First-principles data

At the PET-OMat-S (machine-learned potential) level, MgZn2Ga3 (Cmmm, no. 65) shows a formation energy from the elements of -0.03 eV atom⁻¹. According to PBEsol, B27 hafnium monoboride has a density of electronic states g(E) within roughly 0.2 eV on either side of the Fermi level of 0.461 states/eV per atom, a Hill-averaged shear modulus G_H of 172.2 GPa, a VRH-averaged elastic modulus E of 404.7 GPa, a Poisson's ratio ν_H in the Hill approximation of 0.175, a v_L (polycrystal) of 5.947 km/s and a transverse acoustic velocity v_T in polycrystalline form of 3.731 km/s. According to rVV10, ordered Ti0.5Zr0.5Se0.5Te1.5 (P3m1, no. 156) (cell parameters taken from TiMoSeTe3) has a lowest zone-centre optic mode frequency (negative when imaginary) of 21.04 1/cm. According to PBEsol, W2Si3C5 (P3m1) has a formation energy from the elements of 0.20 eV atom⁻¹. At the PBEsol level, CoCuIn3 (P3m1) (+2% biaxial strain in the (11-20) plane) shows a density of electronic states g(E) within roughly 0.2 eV on either side of the Fermi level of 0.387 states/eV per atom, a directionally averaged bare plasma frequency of 4.223 eV, a ⟨ρλ⟩ (orientational average) of 16.59 10⁻¹⁶ Ω m², a strain energy E_s of 7.424 meV atom⁻¹ and an average in-plane normal stress (+ tensile, − compressive) of 3.206 GPa. According to r²SCAN+D3(BJ), P8SeS3 (Cm) has an electron band mass of 0.27 m_0. According to HSE12s+SOC, SrYAl4 (F-43m) (+1% biaxial strain in the (110) plane) has a density of electronic states g(E) within roughly 0.2 eV on either side of the Fermi level of 0.477 states/eV per atom, a strain energy E_s of 2.011 meV atom⁻¹ and an average in-plane normal stress (+ tensile, − compressive) of 1.463 GPa. At the r²SCAN+SOC level, Cu3VS3Se (R3m) shows a directionally averaged hole effective mass (harmonic mean) of 0.686 m_0.